1. Ga₂O₃ in the amorphous phase, Ga atom (neighbours O at 1.82, 1.84 and 1.88 Å; H at 1.58 Å; nearest metal Ga at 3.03 Å; 1.58 Å from the defect) at an O vacancy holding one H (charge +1; as H on metal; the missing O was bonded to 3 Ga; nearest metals Ga at 1.7 Å, Ga at 1.9 Å, Ga at 2.3 Å, Ga at 3.0 Å and Ga at 3.7 Å): r2SCAN (remark: such values missed their lab check; a learned potential made the glass) quadrupole coupling C_Q of ⁷¹Ga -11.3 MHz, field-gradient asymmetry η 0.71
2. amorphous ternary oxide containing gallium and zinc in a mole ratio of 5 to 1, Ga atom (bonded to 4 O at 1.79 to 1.89 Å) (the lower in coupling of 2 such), quenched, defect-free, sample ID 8: HSE06 on r²SCAN geometries (remark: such values missed their lab check; a learned potential made the glass; the sign means little, as η is near 1) quadrupole coupling C_Q of ⁷¹Ga -20.8 MHz
3. amorphous ternary oxide containing indium and gallium in a mole ratio of 1 to 5, Ga atom (bonded to 4 O; 3.83 Å from the defect) at an O vacancy holding two H (charge +2; as one H on metal and a hydroxyl; the missing O was bonded to 3 Ga; nearest metals Ga at 1.8 Å, Ga at 2.1 Å, Ga at 2.1 Å, Ga at 3.1 Å and Ga at 3.6 Å): HSE06 on r²SCAN geometries (remark: such values missed their lab check; a learned potential made the glass) quadrupole coupling C_Q of ⁷¹Ga -19.3 MHz